Calculated properties

With RPBE, we obtain for the manganese-containing Σ = 3 (110) twist boundary in body-centred cubic Mo (GB solute coverage = 1.19 atoms nm⁻²) (remark: the same calculation in r2SCAN missed its lab check) a segregation energy from its most stable site in bulk Mo (negative if bound) (most stable site) of -0.10 eV.